{"formula": "ThSc2CsTe2", "sg": "P-3m1", "xc": "r2SCAN", "mass density [g/cm^3]": 5.93, "decomposition energy (negative if stable) [meV per atom]": 352, "cohesive energy per atom [eV atom⁻¹]": 3.86, "density of states at the Fermi level [per eV per atom]": 0.79}
{"formula": "ordered Hf0.5Zr0.5N", "sg": "P4/mmm", "xc": "r2SCAN", "mass density [g/cm^3]": 10.46, "decomposition energy (negative if stable) [meV per atom]": 64, "cohesive energy per atom [eV atom⁻¹]": 7.31, "density of states at the Fermi level [per eV per atom]": 0.31}
{"formula": "InScF4", "sg": "Cmcm", "xc": "r2SCAN", "mass density [g/cm^3]": 3.95, "decomposition energy (negative if stable) [meV per atom]": 37, "cohesive energy per atom [eV atom⁻¹]": 5.06}
{"formula": "Cs2B3C13", "sg": "Pmm2", "xc": "r2SCAN", "mass density [g/cm^3]": 2.76, "decomposition energy (negative if stable) [meV per atom]": 31, "cohesive energy per atom [eV atom⁻¹]": 6.73, "density of states at the Fermi level [per eV per atom]": 0.17}
{"formula": "CuTa8Se2", "sg": "P-4m2", "xc": "r2SCAN", "mass density [g/cm^3]": 14.03, "decomposition energy (negative if stable) [meV per atom]": 158, "cohesive energy per atom [eV atom⁻¹]": 6.74, "density of states at the Fermi level [per eV per atom]": 0.78}
{"formula": "PbZrO3", "sg": "P21/c", "xc": "r2SCAN", "mass density [g/cm^3]": 7.48, "decomposition energy (negative if stable) [meV per atom]": 45, "cohesive energy per atom [eV atom⁻¹]": 6.11, "experiment": "PbZrO3 (Pbam): density 8.3 g/cm³"}
{"formula": "Rh12InSb10Se13", "sg": "P3", "xc": "r2SCAN+rVV10", "mass density [g/cm^3]": 8.41, "decomposition energy (negative if stable) [meV per atom]": 23}
{"formula": "Au3CuPd", "sg": "Cm", "xc": "r2SCAN", "mass density [g/cm^3]": 15.92, "decomposition energy (negative if stable) [meV per atom]": 17, "cohesive energy per atom [eV atom⁻¹]": 3.71, "density of states at the Fermi level [per eV per atom]": 0.30}
{"formula": "L12-ordered Au3Cu", "xc": "r2SCAN", "mass density [g/cm^3]": 16.85, "decomposition energy (negative if stable) [meV per atom]": 13, "cohesive energy per atom [eV atom⁻¹]": 3.56, "density of states at the Fermi level [per eV per atom]": 0.27}
{"formula": "SrZn2P2", "sg": "P-3m1", "xc": "LAK", "mass density [g/cm^3]": 4.40, "decomposition energy (negative if stable) [meV per atom]": -104}
{"formula": "CdGeTeO6", "sg": "P312", "xc": "r2SCAN", "mass density [g/cm^3]": 6.30, "decomposition energy (negative if stable) [meV per atom]": -41, "cohesive energy per atom [eV atom⁻¹]": 4.14}
{"formula": "SrLa12Sn2MoO24", "sg": "P-1", "xc": "r2SCAN", "mass density [g/cm^3]": 5.93, "decomposition energy (negative if stable) [meV per atom]": 107, "cohesive energy per atom [eV atom⁻¹]": 6.46}
{"formula": "PtV2C", "sg": "P63/mmc", "xc": "r2SCAN", "mass density [g/cm^3]": 10.96, "decomposition energy (negative if stable) [meV per atom]": 21, "cohesive energy per atom [eV atom⁻¹]": 6.30, "density of states at the Fermi level [per eV per atom]": 0.56}
{"formula": "La6TeO12", "sg": "R-3", "xc": "r2SCAN", "mass density [g/cm^3]": 6.23, "decomposition energy (negative if stable) [meV per atom]": -34, "cohesive energy per atom [eV atom⁻¹]": 6.43}
{"formula": "ordered In0.5Ga0.25Al0.25Te", "sg": "I-42m", "xc": "r2SCAN+rVV10", "mass density [g/cm^3]": 5.75, "decomposition energy (negative if stable) [meV per atom]": 41, "cohesive energy per atom [eV atom⁻¹]": 3.14}
{"formula": "MnTe2O5", "sg": "Pbcn", "xc": "r2SCAN+U", "mass density [g/cm^3]": 5.22, "decomposition energy (negative if stable) [meV per atom]": 13}
{"formula": "Sc2CuCsS4", "sg": "P2/m", "xc": "r2SCAN+rVV10", "mass density [g/cm^3]": 3.99, "decomposition energy (negative if stable) [meV per atom]": 32, "cohesive energy per atom [eV atom⁻¹]": 4.96}
{"formula": "Ti15S16", "sg": "Cm", "xc": "r2SCAN", "mass density [g/cm^3]": 4.29, "decomposition energy (negative if stable) [meV per atom]": 38, "cohesive energy per atom [eV atom⁻¹]": 5.41, "density of states at the Fermi level [per eV per atom]": 0.24}
{"formula": "VNb7O20", "sg": "Immm", "case": "spin-unpolarized", "xc": "r2SCAN", "mass density [g/cm^3]": 4.34, "cohesive energy per atom [eV atom⁻¹]": 6.63}
{"formula": "SnPdLi2", "sg": "F-43m", "xc": "r2SCAN", "mass density [g/cm^3]": 6.24, "decomposition energy (negative if stable) [meV per atom]": -28, "cohesive energy per atom [eV atom⁻¹]": 3.22, "density of states at the Fermi level [per eV per atom]": 0.33}
{"formula": "Bi6LaSbS12", "sg": "P21/m", "xc": "optB88-vdW", "mass density [g/cm^3]": 6.20, "decomposition energy (negative if stable) [meV per atom]": 13}
{"formula": "FeLa6Te8", "sg": "I-4", "xc": "r2SCAN+rVV10", "mass density [g/cm^3]": 6.95, "cohesive energy per atom [eV atom⁻¹]": 5.01}
{"formula": "MgCs2Te2", "sg": "Ibam", "xc": "r2SCAN", "mass density [g/cm^3]": 3.97, "decomposition energy (negative if stable) [meV per atom]": -35, "cohesive energy per atom [eV atom⁻¹]": 2.82}
{"formula": "HfMgN2", "sg": "R-3m", "xc": "PBEsol", "mass density [g/cm^3]": 8.62}